According to DFT-r2SCAN, TiMoSi4 (P4/mmm) has a formation energy of -0.41 eV/atom.
At the DFT (LDA) level, ScV3O6 (R3) shows a net magnetic moment of 0.35 μB/atom.
At the r2SCAN+SOC level, tetragonal Ag1 S1 Tl1 (P4/nmm) shows a calculated band gap of 0.69 eV.
At the DFT-PBEsol level, monoclinic Al1 As1 In3 P3 (Cm) (same cell size and shape as In3AlP3Sb) shows a lowest optical phonon at the zone centre (negative if imaginary) of 52.37 cm⁻¹.
At the DFT-r2SCAN level, monoclinic Br1 Fr1 I2 K2 (Cm) shows a lattice constant a of 26.78 Å, a lattice constant b of 5.061 Å, a lattice constant c of 8.773 Å, a density of 3.754 g/cm³, a mean distance to the nearest neighbour of 3.508 Å and a β of the conventional cell of 109.1 °.
At the DFT-HSE06 level, rhombohedral Al3 As4 B1 (R3m) shows a calculated smallest direct gap of 1.070 eV.
According to DFT-PBEsol, trigonal Al2 B1 P3 (P3m1) (+1% axial strain in the [0001] direction) has a lowest optical phonon at the zone centre (negative if imaginary) of 90.07 cm⁻¹, a mean lattice thermal conductivity at 300 K of 30.78 W/(m K), a lattice thermal conductivity across the c axis at 300 K of 31.00 W/(m K), a lattice thermal conductivity along the c axis at 300 K of 30.33 W/(m K) and a mean lattice thermal conductivity at 300 K with a single isotope of each element of 30.90 W/(m K).
According to DFT-r2SCAN, tetragonal Ba1 K2 S2 (I4/mmm) has a hole mass (harmonic mean over directions) of 7.143 m_e.
At the DFT-r2SCAN level, tetragonal Ge1 Mg4 O8 Si1 (I-4) shows a mean electronic relative permittivity of 2.747, a long-wavelength refractive index (mean over directions) of 1.657 and a birefringence (extraordinary less ordinary index) of -0.008.
At the MACE-MPA-0 (machine-learned potential) level, Heusler MnCo2Si (Fm-3m) (+4.5% biaxial strain in the (110) plane, other dimensions held) (remark: without LO-TO splitting) shows a highest zone-center phonon frequency of 297 cm-1.
According to DFT-r2SCAN, rhombohedral Ni1 Si4 Ti1 (R-3m) (-1.5% axial strain in the [11-20] direction) has a density of states within about 0.2 eV of the Fermi level of 0.323 states/eV per atom, an energy relative to the unstrained cell of 1.863 meV/atom and a uniaxial stress, positive in tension of -2.654 GPa.
According to DFT-PBEsol, orthorhombic Ag3 Al2 Au3 Ga1 Y3 (Imm2) (+3.6% axial strain in the [001] direction) (remark: without LO-TO splitting) has a highest zone-center phonon frequency of 217 cm-1.
At the B3PW91 level, cubic Al1 Hf1 Ir1 Sr1 (F-43m) shows an onset of strong absorption (10 per μm) of 2.198 eV, a reflectance at 589 nm of 51.57 %, a refractive index at 589 nm of 6.093, an extinction coefficient at 589 nm of 0.113, a refractive index at 193 nm of 1.320 and an extinction coefficient at 193 nm of 2.493.
At the DFT-HSE06 level, Sr2TlGa3P4 (Cm) shows a formation energy of -0.66 eV/atom.
According to DFT-r2SCAN, InBiO2 (R-3m) has a lowest optical phonon at the zone centre (negative if imaginary) of 55.48 cm⁻¹.
According to DFT (LDA), tetragonal Al4 In1 P5 (I-4) has a volume of 20.8 Å³/atom.
According to vdW-DF2, tetragonal Al2 C1 Te1 (P-4m2) has a density of states within about 0.4 eV of the Fermi level of 0.174 states/eV per atom.
According to DSH, monoclinic Cl2 Cs2 F4 Ti1 (C2/m) (under biaxial strain of -1.6% in the (001) plane) has a calculated band gap of 8.01 eV.
At the TM level, tetragonal Co2 Nb1 Sb2 V1 (P-4m2) shows a density of states within about 0.2 eV of the Fermi level of 0.738 states/eV per atom, a spin polarisation near the Fermi level of 87.92 % and a largest spin moment on one atom of 1.670 μB.
According to rVV10, rhombohedral Ga1 In3 Se4 (R3m) has a volume of 29.4 Å³/atom.
According to DFT-HSE06, hexagonal Pd2Ge (P-62m) (+1.8% shear strain between [0001] and [11-20]) has a density of states within about 0.2 eV of the Fermi level of 0.188 states/eV per atom, an energy relative to the unstrained cell of 1.368 meV/atom and a shear stress of 1.628 GPa.
According to r2SCAN+rVV10, monoclinic C1 I1 La1 N2 (P21/m) has a formation energy of -1.26 eV/atom.
According to r2SCAN+D3(BJ)-ATM, monoclinic Br1 Cl1 H2 O2 Rb4 (Pm) has a mean electronic relative permittivity of 2.364 and a long-wavelength refractive index (mean over directions) of 1.538.
According to DFT-PBEsol, monoclinic As3 Ba2 Bi1 Fe2 Rh2 (C2) (remark: without LO-TO splitting) has a highest zone-center phonon frequency of 288 cm-1.